formula & symmetry & case & functional & result \\
\hline
CuBaAs & Cmcm & - & PET-MAD-S 1.6 (machine-learned potential) & bulk modulus K 42 GPa \\
AlNb$_6$Sb & F4$_1$32 & 2/2 SL & PBEsol & DOS near E$_F$ (about ±0.4 eV) 1.152 states/eV per atom \\